Calculated properties

hexagonal SiC [#186], 4H, (0001)[2-1-10] shear, all other stress components relaxed by RPBE (remark: the same calculation in r2SCAN missed its lab check) => ideal shear strength (first peak of the true stress) 30.7 GPa
diamond cubic Si, Al_i, charge +2, spin 1/2, about Td symmetry, nucleus: Si with 4 Si at 2.35 to 2.36 Å, 4.73 Å from the atom with the most spin, mean of 4 alike by DFT-HSE06 (remark: the isotropic part lacks core polarization) => principal ²⁹Si hyperfine value (smallest in size) -10.2 MHz, principal ²⁹Si hyperfine value (middle in size) -10.2 MHz, principal ²⁹Si hyperfine value (largest in size) -10.9 MHz
2-atom Bi cluster on the bare AlN(10-10) surface, minimum-energy surface-parallel geometry by r2SCAN+rVV10 => shortest Bi-Bi distance within the cluster 3.08 Å, shortest distance to a surface N atom 2.31 Å, net Bader charge on the cluster -0.20 e, net Hirshfeld spin moment on the cluster 0.0 μB, adhesion energy against the free cluster frozen in this shape (positive if bound) 3.57 eV
BN* dissociation to B* and N* on the Mo(110) surface by rev-vdW-DF2 => B-N distance in the transition state (breaking bond) 2.14 Å, magnitude of the transition state's imaginary frequency (rigid slab) 308 cm-1, net Bader charge on the adsorbate in the transition state -1.59 e, zero-point correction to the forward barrier -0.07 eV
F_i in low-density a-InGaZnO4 (ρ = 5.53 g/cm³), site where it relaxes to a fluoride ion in the -1 charge state, F coordinated to Ga (2.00 Å) and In (2.20 Å), Fermi level at the CBM, relative to ½F2 by DFT-HSE06 (remark: a learned potential made the glass; not checked against measurements; one site in one model) => formation energy (charge -1) -3.11 eV
the aqueous cleavage of the Si-N bond of Si(OH)3-NHSiH3 (a cluster model of silicon nitride) by HF with HCl, 3 further explicit waters, etchant at 1 mol/L, its parts already together, associative path by ωB97M-V/C-PCM//B3LYP-D4 (remark: this method missed its lab check; ωB97M-V's Si-N barriers are far below those from measured etch rates) => Gibbs energy barrier at 25 °C (largest rise from the reactants or any minimum reached first) 20.2 kJ/mol, log10 of the Eyring rate per bond in s⁻¹ (25 °C, 1 mol/L of preassociated etchant) 9.2
monoclinic HfO2 [P21/c], La on Hf's site next to a vacancy of O, charge 0, spin 1/2, on the O site with 3 Hf at a mean 2.08 Å, about C1 symmetry, nucleus: O with 4 Hf at 2.12 to 2.29 Å, 2.12 Å from the atom with the most spin by DD-PBE0 on HSE06 geometries => isotropic ¹⁷O hyperfine coupling a -18.8 MHz, axial ¹⁷O hyperfine coupling b (A∥ = a + 2b) -1.99 MHz, quadrupole coupling eQVzz/h of ¹⁷O -1.00 MHz, net spin on the atom (in its Voronoi cell) 0.015 electrons
reaction N2* → 2 N* on Si-terminated ZrSi2(021) (axes c < a < b) by rev-vdW-DF2 (remark: not checked against measurements) => reaction energy (each species adsorbed separately) -2.09 eV
bilayer of GaSe-type In2SSe (Se-In-In-S from the bottom) on InSe in AbbA CaaC stacking, stacking order: bottom → top, anions: uppercase, in-plane lattices: strained to match by HSE06-D3(BJ) on r2SCAN+rVV10 geometries (remark: not checked against measurements) => electrostatic potential step (vacuum above minus below) -178.9 mV
Si2H6 adsorbed on hydroxylated hexagonal La2O3(0001), with 10.0 OH per nm², coverage 0.83 per nm², intact by r2SCAN+rVV10 in VASP (remark: not checked against measurements; one of several forms of this termination; the surface is metastable, as it has a lower form) => adsorption energy (negative if bound) -0.56 eV
gas-phase dissociative electron attachment e⁻ + SiH(OEt)3 → Si(OEt)3⁻ + H by ωB97M-V//ωB97X-D3(BJ) (remark: not checked against measurements) => thermochemical threshold energy at 0 K 2.59 eV
gas-phase reaction SbH2(SiH3) → SbH + SiH4 by CCSD(T)//PBE0-D3(BJ) (remark: not checked against measurements) => reaction enthalpy at 298 K 114.3 kJ/mol
Si-H scission by F⁻(aq) (SiGe model cluster: Si(GeH3)2(OH)-H), 3 additional explicit water molecules, 1 M etchant, associative mechanism by ωB97M-V/SMD//B3LYP-D4 (remark: this method missed its lab check; no saddle was found, so a constrained structure stands in for it) => electronic energy of the second transition state relative to the separated reactants (Si-H breaks) 28.3 kJ/mol
the aqueous cleavage of the Mo-O bond of MoO2(OH)-OMoO2OH (a cluster model of MoO3) by HBr, 3 further explicit waters, etchant at 1 mol/L, its parts already together, a path on which the metal first binds the new group by PBE0-D3(BJ)/SMD//B3LYP-D4 (remark: this method missed its lab check; the vibrations don't confirm a saddle; the metal has fewer neighbors than in many solids, so may react far more easily than its film; the metal may hold too few waters; ωB97M-V's barriers on metals are below measured ones; forms with a further bridge, which can be much lower, were left out) => Gibbs energy barrier at 25 °C (largest rise from the reactants or any minimum reached first) 42.8 kJ/mol, log10 of the Eyring rate per bond in s⁻¹ (25 °C, 1 mol/L of preassociated etchant) 5.3
bare W(110) surface, isopropoxodimethylaluminium adsorbed on a full inhibitor layer of acetylacetone (enol) (bound by Hacac → C5H7O2* + ½ H2; 2.7 per nm²), 1.48 nm² periodic slab model by r2SCAN+rVV10 (remark: not checked against measurements) => molecular adsorption energy (negative if bound) -0.60 eV
interstitial H in amorphous In-Zn oxide (In:Zn = 1:2), Fermi level at the conduction band minimum, against ½H2 by HISS (remark: a learned potential made the glass; not checked against measurements) => standard deviation over sites of the formation energy (charge +1) 0.24 eV
reaction Me-amd* + O* → CH3NC(CH3)NCH2* + OH* on Rh(111), Me-amd: N,N'-dimethylacetamidinate by optB88-vdW//rev-vdW-DF2 (remark: the same calculation in rev-vdW-DF2 missed its lab check) => activation barrier from the separately adsorbed reactants 1.26 eV
adsorbed SiClF3 on Si–Ti-terminated C54-TiSi2(131) (lattice constants ordered a < b < c) by r2SCAN+rVV10//rev-vdW-DF2 (remark: the same calculation in rev-vdW-DF2 missed its lab check) => adsorption energy (negative if bound) -0.72 eV, formation energy (against HF(g), SiH4(g), HCl(g) and H2(g)) -5.69 eV
free-standing GeO2(001) (α-PbO2-type parent phase, Pbcn, No. 60, thickness of 8 cation layers), indices in the a, b, c = 4.3, 5.3, 4.8 Å setting, adsorbate-free by r2SCAN+rVV10 (remark: not checked against measurements) => mean cation Bader charge in cation layer 1 (counted from the surface, mean of both faces) 2.44 e, mean cation Bader charge in cation layer 2 (counted from the surface, mean of both faces) 2.58 e, mean cation Bader charge in cation layer 3 (counted from the surface, mean of both faces) 2.59 e, mean cation Bader charge in cation layer 4 (counted from the surface, mean of both faces) 2.58 e
CH3CH2CH2CH adsorbed on the Al-terminated Al3Ti(110) surface by rev-vdW-DF2 => net Bader charge on the adsorbate -1.47 e, work function change on adsorption (one adsorbate per 1.4 nm²) -0.17 eV, highest harmonic wavenumber of the adsorbate 3000 cm-1
aluminum–rhodium neutral-atom pair in isolation, lowest-energy state found, with respect to the isolated atoms by scalar-relativistic LDA (remark: not checked against measurements) => interaction energy (0.5 Å apart) 1104.0 eV, interaction energy (0.6 Å apart) 625.5 eV, interaction energy (0.7 Å apart) 376.9 eV, interaction energy (0.8 Å apart) 235.1 eV, interaction energy (0.9 Å apart) 147.6 eV, interaction energy (1 Å apart) 91.34 eV
GaN(0001), with three F for every four top Ga atoms, etch step *GaF + HF(g) → *GaF-F + H (on 1 N) (HF splitting its H-F bond), site with one N atom initially bonded to four Ga atoms (1.95, 1.95, 1.95, 1.97 Å), 1.05 nm² surface cell by r2SCAN+rVV10 (remark: not checked against measurements; a higher saddle may lie on the way; a lower path may exist; the polar slab has an unscreened field; the saddle covers only a later part of the step) => activation barrier (from the adsorbed state) 1.35 eV, transition-state energy (relative to the separated reactants) 0.04 eV
gaseous SiCl(OH2), name: aquachlorosilicon by ωB97M-V//ωB97X-D3(BJ) (remark: not checked against measurements) => adiabatic electron affinity (the anion is in loosely held pieces) 1.06 eV
O-adsorbed hcp Ru(11-20) surface with one O adatom per surface cell, surface area per cell: 80 Å² by DFT-r2SCAN => mean Ru-O bond length between added atoms and the substrate 1.88 Å